Computed values

LaLiO2 [No. 123] | r2SCAN+rVV10 | calculated density 5.78 g/cc | crystal binding energy relative to isolated atoms 5.84 eV atom⁻¹
SiH3F3·H2O [No. 4] | r2SCAN+D4 | calculated density 1.70 g/cc
chromium dichloride (CrCl2) [No. 14] | r2SCAN+rVV10 | calculated density 3.00 g/cc | decomposition energy (negative if stable) -28 meV atom⁻¹ | crystal binding energy relative to isolated atoms 3.57 eV atom⁻¹; vs observed: CrCl2 (Pnnm): density = 2.9 g/cm³ (298 K), cohesive energy = 3.58 eV per atom (heats of formation)
S12Sn2Ti5 [No. 10] | DFT-PBEsol | calculated density 3.67 g/cc | DOS at EF 0.06 per eV per atom